DFT results

formula  symmetry  method  result
LuCrOSe2  C2/m  r²SCAN  E_form -2.02 eV atom⁻¹
Mn5O6  C2, monoclinic  r²SCAN  cell volume per atom 11.8 Å^3/atom